First-principles data

Q: What does r2SCAN+rVV10 on rescaled rev-vdW-DF2 geometries give for substitutional B at a site 4.6 Å below the Ru(10-10) surface (remark: the same calculation in rev-vdW-DF2 missed its lab check on pure metals)?
A: The formation energy of substitutional B at the Ru site relative to BH3(g) − 3/2 H2(g) and Ru(s) is 1.05 eV.

Task: estimate the RPBE on rescaled PBEsol geometries result for the (223) surface of CoSi2 (fluorite structure, unreconstructed, terrace ending in a whole Si-Co-Si layer, vicinal to (111), third lowest-energy edge termination in PBEsol at midway chemical potentials, whose least coordinated atom is Co with 4 neighbours, with 1 fewer Si atom per period than the crystal and its terraces would have) (remark: not checked against measurements).
Answer: electron work function 4.59 eV

Q: What does HSE06 at r2SCAN's lattice give for a pair made of N at the O position and N at the O position in zinc oxide (ZnO) (C1 geometry, q = +2) (remark: the structure may be metastable in r2SCAN; the structure changed as it relaxed)?
A: The N–N bond length at the defect is 1.100 Å.

Q: What does DFT (PBEsol) give for Au on Cu's site in θ-CuAl2 (space group I4/mcm) (remark: not checked against measurements)?
A: The change in defect formation energy at -1.5% volumetric strain under hydrostatic deformation is 93 meV, the change in defect formation energy at +1.5% volumetric strain under hydrostatic deformation is -87 meV, the ΔE_f at -2% biaxial strain in the (001) plane is 129 meV, the ΔE_f at +2% biaxial strain in the (001) plane is -95 meV, the change in defect formation energy at -1% strain under uniaxial stress along [100] is 19 meV and the change in defect formation energy at +1% strain under uniaxial stress along [100] is -17 meV.

Q: What does ωB97M-V//r2SCAN+rVV10 give for the reaction Al(CH3)2* + F* → AlF(CH3)2(g) at the added Al atom (originally bonded to 5 F) on α-AlF3(01-12) with one extra AlF3 formula unit (simulation cell with a 1.92 nm² cross-section parallel to the surface) (remark: not checked against measurements)?
A: The desorption energy (E_des) of the etch product is 2.84 eV.

Task: estimate the PBE0-D3(BJ)/SMD//B3LYP-D4 result for the aqueous cleavage of the Si-Si bond of SiH2(OH)-SiH2CH3 (a cluster model of carbon-doped silicon) by F⁻ (3 additional explicit waters, etchant concentration 1 mol/L, associative mechanism, alternative to the lowest-energy path located) (remark: this method missed its lab check; rough, as a constrained structure stands in for a saddle).
Answer: Gibbs free energy barrier at 25 °C (largest rise from the reactants or any preceding minimum) 96.8 kJ/mol

Q: What does RPBE//rev-vdW-DF2 give for the reaction cyclo[C(CF3)CHC(CF3)OSiHO]* → SiHOC(CF3)(CHC(CF3)(O))* on Ir(211)?
A: The activation barrier relative to the adsorbed reactant is 0.75 eV.

Task: estimate the r2SCAN meta-GGA result for an In atom (bonded to 5 O; 3.06 Å from the defect) at interstitial H (charge -1; as a hydroxyl; nearest metals Zn at 2.4 Å, In at 2.7 Å, In at 2.8 Å, Ga at 2.9 Å and In at 3.1 Å) in amorphous oxide with a metal composition of In:Ga:Zn = 2:2:1 (remark: such values missed their lab check, which had only other elements; a learned potential made the glass; metals trap two of the electrons, and in HSE06 such forms are almost never as stable as charge +1; the sign means little, as η is near 1).
Answer: QCC C_Q for In-115 247 MHz and asymmetry parameter of the nuclear quadrupole interaction 0.94

Task: estimate the PBEsol + Boltzmann transport with a constant mean free path result for Au2Al (space group Pnma) (r2SCAN structure, axes b < a < c) (remark: not checked against measurements).
Answer: relative resistivity change in a transverse magnetic field (orbital effect, averaged over three axes, B times mean free path of 100 T nm) 3.5 %, relative resistivity change in a transverse magnetic field (orbital effect, averaged over three axes, B times mean free path of 1000 T nm) 69 %, orbital Δρ/ρ (B ∥ I, three-axis average, Bℓ = 100 T nm) 1.8 % and orbital Δρ/ρ (B ∥ I, three-axis average, Bℓ = 1000 T nm) 36 %

Task: estimate the ωB97X-D3(BJ) result for gaseous GeCl3(NHMe)⁺ (doublet, cation of: trichloro(methylamino)germane).
Answer: Ge(center)–Cl(ligand) distance 2.080 Å, internuclear separation R(Ge–N) 1.953 Å, smallest angle subtended at germanium by two bonded chlorine atoms 114 °, θ_max(Cl–Ge–Cl) 116 °, smallest chlorine–germanium–nitrogen angle 102 ° and largest Cl–Ge–N bond angle 103 °

Task: estimate the HSE06 (relaxed in HSE06) result for one added water molecule (whole or as two hydroxyls) in amorphous In-Ga oxide (In:Ga = 1:5) (at a site beside a void where it rests at charge 0 as two hydroxyls, with O bonded to Ga at 1.96 Å, Ga at 2.25 Å, In at 2.31 Å, and O bonded to Ga at 1.91 Å, Ga at 1.96 Å) (remark: a learned potential made the glass; not checked against measurements, and a related check on crystals missed; one site in one model).
Answer: total energy of the two-hydroxyl configuration minus that of the molecular configuration -0.33 eV

Q: What does HSE06 on r2SCAN+rVV10 geometries give for t-phase Hf0.5Zr0.5O2 (P42/nmc) with 9.38% Mg (cation-site basis) and 4.69% compensating O vacancies (O-site basis) (zero external stress, random alloy modelled by one Zr15Hf14Mg3O61 SQS) (remark: the same calculation in r2SCAN+rVV10 missed its lab check)?
A: The ΔE vs. Pca2_1 is -11.0 meV per formula unit.

Task: estimate the optB88-vdW//rev-vdW-DF2 result for CHNH2(a) → CHNH(a) + H(a) on the (110) face of CsCl-prototype RuSi terminated by both Ru and Si (remark: the same calculation in rev-vdW-DF2 missed its lab check).
Answer: activation barrier relative to the adsorbed reactant 1.18 eV

Task: estimate the HSE06 ΔSCF result for an O atom (bonded to 1 Si at 1.63 Å, 1 Al at 1.82 Å and 1 Hf at 2.23 Å; 0.2 Å into the amorphous HfO2 from the SiO2/HfO2 interface nearest the channel's lower face) in a stack of HfO2/SiO2 (Al-doped) on Si(001) (remark: atoms' shifts narrowly missed their lab check; one small model of the interface; includes this model's interface dipole).
Answer: O 1s XPS chemical shift referenced to the mean line in the interior of the amorphous SiO2 above the channel 0.54 eV

Task: estimate the transition-state theory on PBEsol with r2SCAN+rVV10's prefactor result for an isolated iridium adatom on the (110) surface of copper subjected to 1.5% tensile biaxial strain (remark: not checked against measurements; the adatom is metastable, as it's lower once it enters or rearranges the surface).
Answer: hopping rate per path in the easiest direction at 25 °C 1400 s⁻¹, hopping rate per path in the easiest direction at 100 °C 97000 s⁻¹, hopping rate per path in the easiest direction at 250 °C 1.2e+07 s⁻¹ and hopping rate per path in the easiest direction at 400 °C 1.8e+08 s⁻¹

Task: estimate the B2GP-PLYP-D3(BJ)//ωB97X-D3(BJ) result for the gas-phase dissociative ionization e⁻ + CF3CH2OH → CF2CH2OH + F⁺ + 2 e⁻ (parent molecule: 2,2,2-trifluoroethanol) (remark: this method's mean absolute error is over its lab check's limit).
Answer: minimum energy thermochemically required for the reaction at 0 K 22.68 eV

Task: estimate the r2SCAN+rVV10 result for Hf0.5Zr0.5O2:Cr (12.5 cat%) in the monoclinic P21/c phase with compensating V_O on 3.12% of sites (zero external stress, random alloy modelled by one Hf14Zr14Cr4O62 SQS).
Answer: Z*(Cr), mean 3.31 e, Z*(Hf), mean 5.17 e, Z*(Zr), mean 5.23 e and Z*(O), mean -2.56 e

Q: What does DFT-LDA give for monoclinic (P21/c) ZrO2 with La on 6.25% of the cation sites, Ga on 6.25% of the cation sites and compensating vacancies on 3.12% of the O sites (stress-free, one quasi-random Zr28La2Ga2O62 cell) (remark: not checked against measurements)?
A: The smallest of the three pseudocubic lattice parameters is 5.098 Å, the intermediate pseudocubic lattice parameter is 5.171 Å and the longest pseudocubic lattice parameter is 5.255 Å.

Q: What does optB88-vdW//rev-vdW-DF2 give for Si3H8* → SiH3SiHSiH3* + H* on Si-terminated C54-TiSi2(111) (8.8 preadsorbed Si/nm²) (1.36 nm² of surface per periodic cell) (remark: the same calculation in rev-vdW-DF2 missed its lab check on clean surfaces' barriers)?
A: The activation barrier relative to the adsorbed reactant is 0.88 eV, the E_TS − E(separately adsorbed products) is 1.50 eV and the TS energy vs. gas-phase reactant is 0.25 eV.

Task: estimate the scalar-relativistic PBE0 result for an isolated pair of neutral H and Mo atoms (lowest electronic state found, head-on collision, by centre-of-mass energy) (remark: not checked against measurements).
Answer: closest-approach distance at 1 eV 1.199 Å, closest-approach distance at 3 eV 1.111 Å, closest-approach distance at 10 eV 0.940 Å, closest-approach distance at 30 eV 0.738 Å, closest-approach distance at 100 eV 0.519 Å and closest-approach distance at 300 eV 0.3382 Å

Q: What does r2SCAN+rVV10//rev-vdW-DF2 give for the conversion of Ni(CH3NC(CH2)NCH3) to Ni plus CH3NC(CH2)NCH3 (all adsorbed) on a NiSi2(111) slab terminated by Si atoms (remark: this method puts whole depositions too far uphill)?
A: The ΔE_rxn (species adsorbed separately) is -0.39 eV.

Q: What does r2SCAN-D4//ωB97X-D3(BJ) give for the gas-phase dissociative electron attachment e⁻ + MgCl(SMe) → MgCl⁻ + SMe (remark: not checked against measurements)?
A: The minimum energy thermochemically required for the reaction at 0 K is 1.63 eV.

Task: estimate the HSE06 + transition-state theory with a kT/h prefactor result for regular O atom near the a-Al2O3/a-InGaZn4O7 interface (6.4 Å into the amorphous InGaZn4O7 from interface 1, total charge +1, reaction: O-H → H on another O, sought towards the channel's middle) (remark: one path at one site in one model; not checked against measurements).
Answer: order of magnitude, log10(k/s⁻¹), of the forward rate with zero-point vibrational energy correction at 125 °C 7.4 and order of magnitude, log10(k/s⁻¹), of the forward rate with zero-point vibrational energy correction at 400 °C 9.9

Task: estimate the r2SCAN+rVV10 result for Pca2₁ HfO2 with 6.25% Yb on cation sites, compensated by vacancies on 1.56% of O sites (0 GPa, one Hf30Yb2O63 quasirandom supercell, spatially uniform +P to −P switching, tetragonal pathway) (remark: this method missed its lab check; the tetragonal structure is distorted; real films switch at far lower fields).
Answer: ideal coercive field from the steepest point of the switching energy profile, forward 17.0 MV/cm and E_c,int from the path's maximum slope, backward direction 13.4 MV/cm

Task: estimate the scalar-relativistic r2SCAN result for a neutral Y atom interacting with a neutral Pt atom in vacuum (spin-polarized (unrestricted), lowest state found).
Answer: net number of unpaired electrons at 0.35 Å 3, net number of unpaired electrons at 0.4 Å 3, net number of unpaired electrons at 0.45 Å 3, net number of unpaired electrons at 0.5 Å 3, net number of unpaired electrons at 0.6 Å 3 and net number of unpaired electrons at 0.7 Å 3

Q: What does ωB97M-V//r2SCAN+rVV10 give for the reaction SiH4(g) + H* → SiH3* + H2(g) (exchange with a surface group; the molecule's Si atom gives one of its own H atoms to the leaving group, and takes the surface's) at a surface Si atom on H-terminated Si0.5Ge0.5(001)-(2×1) at the in-plane lattice parameter of Si (−2.0% strain) (cell cross-section 2.36 nm² parallel to the surface) (remark: not checked against measurements; one random arrangement of the alloy)?
A: The ΔE‡ (from the adsorbed state) is 2.55 eV, the energy of the transition state above the separated reactants is 2.28 eV, the backward barrier from the adsorbed products is 2.43 eV and the ΔE‡_overall, largest rise from any state to a subsequent one, desorption step included is 2.55 eV.

Q: What does r2SCAN meta-GGA give for a pair made of B at the Si position and a Cu interstitial defect in α-quartz SiO2 (space group P3_221, no. 154) (most stable geometry for each charge state) (remark: not checked against measurements)?
A: The relaxation volume in charge state 0 is -4.0 Å³, the slope of the defect formation energy versus biaxial strain in the (001) plane (tensile positive) for charge state 0 is -2 meV/%, the dE_f/dε for uniaxial stress ∥ [100] (ε > 0 in tension, q = 0, min. over orientations) is -24 meV/% and the dE_f/dε for uniaxial stress ∥ [100] (ε > 0 in tension, q = 0, max. over orientations) is 15 meV/%.

Q: What does ωB97M-V//PBE0-D3(BJ) give for the gas-phase reaction WOI3 → WOI2 + I (remark: not checked against measurements)?
A: The reaction enthalpy at 298 K is 217.6 kJ/mol.

Task: estimate the scalar-relativistic PBE0 result for a neutral Pd atom interacting with a neutral Ba atom in vacuum (lowest state identified, atoms colliding head-on, vs. initial relative kinetic energy) (remark: not checked against measurements).
Answer: closest-approach distance at 1 eV 1.900 Å, closest-approach distance at 3 eV 1.822 Å, closest-approach distance at 10 eV 1.663 Å, closest-approach distance at 30 eV 1.462 Å, closest-approach distance at 100 eV 1.210 Å and closest-approach distance at 300 eV 0.979 Å

Q: What does PBEsol + Landauer transport give for the hcp-Ru(0001)/rocksalt-ZrN(001) (4 atomic layers)/hcp-Ru(0001) junction (bottom layer first, near-coincidence cell with 5, 3 and 5 surface unit cells, strain no more than 1.4%, twist angles between neighbouring crystals' close-packed directions θ_1 = 14°, θ_2 = 14°) (remark: the same calculation in r2SCAN missed its lab check on sharp joins of pure metals; an idealized interface)?
A: The resistance-area product is 2.82 fΩ m², the average reflection probability R is 82.6 % and the Landauer conductance per unit cross-sectional area is 0.2925 ×10¹⁵ S/m².

Q: What does CCSD(T)//ωB97X-D3(BJ) give for dissociative electron attachment to gas-phase HfF3Cl yielding HfF3⁻ + Cl (remark: not checked against measurements)?
A: The minimum energy thermochemically required for the reaction at 0 K is 3.96 eV.

Q: What does DD-RSH-CAM give for Ni at the Ta position in orthorhombic tantalum nitride (Ta3N5) (space group Cmcm, no. 63) (8f Wyckoff site, 6 N neighbours, mean distance 2.09 Å) (remark: less sure for a partly filled d or f shell; this method missed its lab check)?
A: The (−/2−) level relative to the valence band maximum is 0.27 eV, the (−/2−) level's depth below the conduction band minimum is 2.03 eV, the (2−/3−) level relative to the valence band maximum is 0.88 eV and the (2−/3−) level's depth below the conduction band minimum is 1.42 eV.